Benchmark for PtI3 (C2/c)

Density. In the lab it is 7.414 g/cm³. Calculations give 7.21 g/cm³ with r2SCAN+rVV10 and 6.796 g/cm³ with r2SCAN meta-GGA.